First-principles data

B2 CuPd, m/n superlattice, m = 1, n = 1
functional: DFT (LDA)
remark: doubtful
density of states within about 0.4 eV of the Fermi energy: 0.633 states/eV per atom

CsKNa2Au4 (Pmmm), 2 + 2 superlattice
functional: DFT (PBEsol)
remark: doubtful: the k-mesh, or the interpolation on it, may be too coarse
density of states within about 0.4 eV of the Fermi energy: 0.135 states/eV per atom

Mg6O4SeS (P-3m1, #164), m/n superlattice, m = 1, n = 1
functional: DFT (PBEsol)
density of states within about 0.4 eV of the Fermi energy: 0.044 states/eV per atom

In2B2N2SbAs (R3m, #160), m/n superlattice, m = 2, n = 2
functional: DFT (PBEsol)
density of states within about 0.4 eV of the Fermi energy: 0.081 states/eV per atom

VCr (Pm-3m, #221), m/n superlattice, m = 1, n = 1
functional: SCAN
density of states within about 0.4 eV of the Fermi energy: 0.873 states/eV per atom
isotropically averaged Drude plasma energy: 7.502 eV
⟨ρλ⟩ (orientational average): 5.643 10⁻¹⁶ Ω m²

MoReS2Te2 (Cm, #8)
functional: PBE+D3(BJ)
density of states within about 0.4 eV of the Fermi energy: 0.407 states/eV per atom

TiTaSi4 (F222)
functional: rev-vdW-DF2
density of states within about 0.4 eV of the Fermi energy: 0.287 states/eV per atom

rock-salt HgO (Fm-3m)
functional: DFT (PBEsol)
remark: doubtful: the average over energy may be far from the value at the Fermi level itself, and can even change the other way
density of states within about 0.4 eV of the Fermi energy: 0.191 states/eV per atom

PrSbTe (P4/nmm)
functional: DFT (r2SCAN)
remark: doubtful: the cell isn't fully relaxed
density of states within about 0.4 eV of the Fermi energy: 0.561 states/eV per atom
spin polarization ratio near the Fermi energy: 47.21 %
maximum site-projected spin moment: 1.900 Bohr magnetons

CoNiGe4 (R-3m)
functional: DFT (PBEsol)
density of states within about 0.4 eV of the Fermi energy: 0.360 states/eV per atom

PtAu (Cmme, #67), m/n superlattice, m = 4, n = 4
functional: SCAN
density of states within about 0.4 eV of the Fermi energy: 0.655 states/eV per atom

ordered PtGe0.25Si0.75 (Pm, #6)
functional: DFT (PBEsol)
density of states within about 0.4 eV of the Fermi energy: 0.248 states/eV per atom